{"compound": "ordered Zr₀.₂₅Hf₀.₇₅O₂", "space_group": "C222, #21", "method": "SevenNet-l3i5+D3(BJ) (machine-learned potential)", "E_form [eV atom⁻¹]": -3.53}
{"compound": "NaLiCu₂Se₂", "space_group": "Immm, #71", "system": "(001) biaxial strain, ε = -2%", "method": "GGA-PBE", "calculated smallest direct gap [eV]": 0.813}